1. interstitial F at the Σ7 (321)[-111] symmetric tilt grain boundary in CsCl-type NiAl, 1.09 solute atoms per nm²: r²SCAN increase in normal expansion over the pure, solute-free grain boundary 0.21 Å